DFT results

At the a mean-field microkinetic model on r2SCAN+rVV10//rev-vdW-DF2 (worse than guessing on published processes) level, thermal ALD of NiSi on Ni/Si-terminated NiSi(111) from Ni(dmap)2, then Si2Cl6, then H2 (doses: 10 Pa for 2 s then 100 Pa for 10 s then 100 Pa for 10 s, with 5 s purges, dmap: 1-dimethylamino-2-propoxide) (remark: this model missed its lab check; the precursor already loosens a ligand as it lands; the model has no sink for the precursor's carbon, so any that stays limits growth; saturation is unsure, as dense layers rebuild the surface; no growth of NiSi, with solid SiO2 favoured; that may be false, as this functional puts deposition too far uphill; not yet steady) shows a net per-cycle Ni growth at 300 °C of 0.014 atoms/nm² and a net per-cycle Si growth at 300 °C of 0.00 atoms/nm².
At the a mean-field microkinetic model on RPBE//rev-vdW-DF2 (worse than guessing on published processes) level, thermal ALD of NiSi2 on Si-terminated NiSi2(111) from Ni(dmap)2, then Si2H6 (doses: 10 Pa for 2 s then 100 Pa for 10 s, with 5 s purges, dmap: 1-dimethylamino-2-propoxide) (remark: this model missed its lab check; growth from the precursor alone may be false; the model has no sink for the precursor's carbon, so any that stays limits growth; saturation is unsure, as dense layers rebuild the surface; no growth of NiSi2; that may be false, as this functional puts deposition too far uphill) shows a net per-cycle Ni growth at 400 °C of 0.00 atoms/nm² and a net per-cycle Si growth at 400 °C of 0.00 atoms/nm².
According to a mean-field microkinetic model on rev-vdW-DF2 (worse than guessing on published processes), the Ni(PF₃)₄/SiHCl₃/H₂ thermal ALD process for Ni₂Si on Ni-terminated δ-Ni₂Si(100) (indexed with b < a < c) (doses: 10 Pa for 2 s then 100 Pa for 10 s then 100 Pa for 10 s, with 5 s purges) (remark: this model missed its lab check; growth from the precursor alone may be false; unlimited, CVD-like growth from an endless supply of gas; not yet steady) has a net per-cycle Ni growth at 100 °C of 0.40 atoms/nm², a net per-cycle Si growth at 100 °C of 0.20 atoms/nm², a net per-cycle Ni growth at 400 °C of 0.30 atoms/nm² and a net per-cycle Si growth at 400 °C of 0.15 atoms/nm².